antimony-doped zinc blende AlN, 16.7 at.% on the cation sublattice (stress-free, one quasi-random Al40Sb8N48 cell) was studied in HSE06 on r²SCAN+rVV10 geometries (remark: this method missed its lab check), where its calculated band gap (counting any defect levels) equals 1.34 eV. Within TASK on r²SCAN geometries, 3C-SiC:Ge (F-43m, 1.56% of C sites, [Ge] = 7.6×10²⁰ cm⁻³) (periodic array of neutral dopants, at the undoped r2SCAN lattice, no spin-orbit coupling) (remark: not checked against measurements) is found to have a number of free carriers per dopant in the host's bands of 0.00. rock salt GaN with O on 12.5% of the anion sites and compensating vacancies on 4.17% of the cation sites (stress-free, Ga46N42O6 cell) was studied in r2SCAN (remark: the same calculation in HSE06 missed its lab check), where its calculated band gap (counting any defect levels) equals 1.77 eV. Within RPBE on r²SCAN geometries, Pt diffusing interstitially in moly disilicide (space group No. 139) (remark: not checked against measurements) is found to have a migration barrier (within the (001) plane) of 3.11 eV and a upper bound on the migration barrier (in all three dimensions) of 3.69 eV. A vacant Zr site (Va_Zr) in ordered Hf0.5Zr0.5O2 (space group No. 7) (net spin 1 μB at charge -1 and 0 μB at charge -2) was studied in r2SCAN (remark: such energies were too low in their lab check), where its vertical emission energy if radiative (electron capture at charge -1) equals 1.95 eV. Within scalar-relativistic ωB97M-V, an isolated pair of neutral Ni and Os atoms (lowest electronic state found, relative to the separate atoms) (remark: not checked against measurements) is found to have an interaction energy (0.8 Å apart) of 411.2 eV and an interaction energy (0.9 Å apart) of 238.8 eV. gaseous Pd(acac)2 (name: bis(acetylacetonato)palladium) was studied in ωB97M-V without VV10//ωB97X-D3(BJ) (remark: not checked against measurements), where its mean static electronic polarizability equals 26.9 Å³. Within DD-PBE0 on r²SCAN geometries, an isolated Ga atom dissolved in a-SiOₓ of composition x = 1.5 (mean over cells' lowest sites) (remark: not checked against measurements; the glass is a bond-switching model) is found to have a transition level above valence band (+1/0) of 3.54 eV.